Computed values

Formula, System, Theory, Remark, Thermodynamic threshold energy at 0 K [eV]
gas-phase reaction e + CrCl3 → CrCl2 + Cl⁺ + 2e, -, PBE0-D3(BJ)//ωB97X-D3(BJ), not checked against measurements, 15.93
gas-phase dissociative electron attachment e⁻ + SnMe3Et → SnMe3 + C2H5⁻, -, r2SCAN-D4//ωB97X-D3(BJ), not checked against measurements, 2.92
the gas-phase dissociative ionization e⁻ + B2Br4 → BBr2⁺ + BBr2 + 2 e⁻, parent molecule: diboron tetrabromide, B2GP-PLYP-D3(BJ)//ωB97X-D3(BJ), not checked against measurements, 11.37
gas-phase reaction e + SiF3(SH) → SiF2(SH) + F⁺ + 2e, -, B2GP-PLYP-D3(BJ)//ωB97X-D3(BJ), not checked against measurements, 24.16
electron-induced heterolytic cleavage HO2 → OH⁺ + O⁻ in the gas phase, parent molecule: hydroperoxyl radical, B2GP-PLYP-D3(BJ)//ωB97X-D3(BJ), not checked against measurements, 14.19
gas-phase dissociative electron attachment e⁻ + ZnMe(CH2Ph) → Zn(CH2Ph)⁻ + CH3, -, ωB97M-V//ωB97X-D3(BJ), not checked against measurements, 1.78
"gas-phase dissociative attachment (e + CuCl(CO) → Cl + Cu(CO)⁻, anion made up of weakly associated fragments)", -, CCSD(T)//ωB97X-D3(BJ), not checked against measurements; a ground state's spin is unsure, 4.33
the gas-phase dissociative electron attachment e⁻ + RuI(CO) → Ru(CO)⁻ + I, -, CCSD(T)//ωB97X-D3(BJ), "not checked against measurements; includes a large, rough spin-orbit shift; a ground state's spin is unsure; spin-contaminated", 1.17
gas-phase dissociative ionization e⁻ + TeH(vinyl) → TeH⁺ + C2H3 + 2 e⁻, -, ωB97M-V//ωB97X-D3(BJ), not checked against measurements, 11.61
the gas-phase dissociative electron attachment e⁻ + Si(SH)4 → Si(SH)3 + SH⁻, -, PBE0-D3(BJ)//ωB97X-D3(BJ), not checked against measurements, 1.41
the gas-phase dissociative electron attachment e⁻ + Sn(hmds)2 → Sn(hmds) + hmds⁻, hmds: bis(trimethylsilyl)amido, PBE0-D3(BJ)//ωB97X-D3(BJ), not checked against measurements, 0.83
the gas-phase dissociative ionization e⁻ + BMe2Et → BMeEt⁺ + CH3 + 2 e⁻, -, ωB97M-V//ωB97X-D3(BJ), not checked against measurements, 10.28
gas-phase dissociative ionization e⁻ + MgH(OMe) → Mg(OMe)⁺ + H + 2 e⁻, -, r2SCAN-D4//ωB97X-D3(BJ), not checked against measurements, 10.27
gas-phase ion-pair formation e⁻ + HfCp2(OH) → HfCp(OH)⁺ + Cp⁻ + e⁻, -, r2SCAN-D4//ωB97X-D3(BJ), not checked against measurements, 8.63
NH2⁻ formation from CrO2Cl(NH2) by gas-phase DEA with loss of neutral CrO2Cl, -, CCSD(T)//ωB97X-D3(BJ), not checked against measurements; some of this molecule's thresholds have a large triples correction; spin-contaminated, 2.72
dissociative attachment process e + TiH3(SH) → H + TiH2(SH)⁻ in the gas phase, -, CCSD(T)//ωB97X-D3(BJ), not checked against measurements, 1.03
gas-phase negative ion formation via e⁻ + MoOS2 → MoS2 + O⁻, -, ωB97M-V//ωB97X-D3(BJ), "not checked against measurements; unsure, as CCSD(T) disagrees", 4.18
reaction Hf(NCO)3(g) + e⁻ → Hf(NCO)2⁻(g) + NCO(g), -, B2GP-PLYP-D3(BJ)//ωB97X-D3(BJ), not checked against measurements, 4.16
dissociative attachment process e + ZrH2Cl2 → Cl + ZrH2Cl⁻ in the gas phase, -, B2GP-PLYP-D3(BJ)//ωB97X-D3(BJ), not checked against measurements; a ground state's spin is unsure, 4.26
gas-phase dissociative ionization e⁻ + GeH3(vinyl) → GeH3 + C2H3⁺ + 2 e⁻, -, CCSD(T)//ωB97X-D3(BJ), not checked against measurements, 12.28
gas-phase reaction e + CoI(CO)2 → Co(CO)2 + I⁺ + 2e, -, ωB97M-V//ωB97X-D3(BJ), "not checked against measurements; the double hybrid and the other functionals disagree; includes a large, rough spin-orbit shift", 13.07
the gas-phase dissociative ionization e⁻ + AlH(NMe2) → AlH⁺ + NMe2 + 2 e⁻, -, ωB97M-V//ωB97X-D3(BJ), not checked against measurements, 10.51
the gas-phase ion-pair formation e⁻ + MoF4 → MoF3⁺ + F⁻ + e⁻, -, r2SCAN-D4//ωB97X-D3(BJ), not checked against measurements, 10.73
gas-phase reaction e + CH2FCHF → C2H3F + F⁺ + 2e, "parent molecule: 1,2-difluoroethyl radical", ωB97M-V//ωB97X-D3(BJ), not checked against measurements, 19.41
the gas-phase ion-pair formation e⁻ + SnMe2Br → SnMe2⁺ + Br⁻ + e⁻, -, r2SCAN-D4//ωB97X-D3(BJ), not checked against measurements, 6.90
SiI⁺ + O + 2e⁻ channel in electron ionization of gaseous SiOI, -, r2SCAN-D4//ωB97X-D3(BJ), not checked against measurements, 13.19
electron-induced heterolytic cleavage BFCl2 → BCl2⁺ + F⁻ in the gas phase, -, B2GP-PLYP-D3(BJ)//ωB97X-D3(BJ), not checked against measurements, 10.98
the gas-phase dissociative ionization e⁻ + InMe(OMe) → In(OMe)⁺ + CH3 + 2 e⁻, -, PBE0-D3(BJ)//ωB97X-D3(BJ), not checked against measurements, 8.83
electron-induced heterolytic cleavage OsF2 → OsF⁺ + F⁻ in the gas phase, -, r2SCAN-D4//ωB97X-D3(BJ), not checked against measurements, 10.94
gas-phase dissociative electron attachment e⁻ + PMe2(SMe) → PMe2⁻ + SMe, -, r2SCAN-D4//ωB97X-D3(BJ), not checked against measurements, 2.25
the gas-phase dissociative ionization e⁻ + AlHF2 → AlF2⁺ + H + 2 e⁻, -, PBE0-D3(BJ)//ωB97X-D3(BJ), not checked against measurements, 12.23
gas-phase dissociative ionization e⁻ + InCl2(NEt2) → InCl2 + NEt2⁺ (rearranged) + 2 e⁻, -, ωB97M-V//ωB97X-D3(BJ), not checked against measurements, 7.48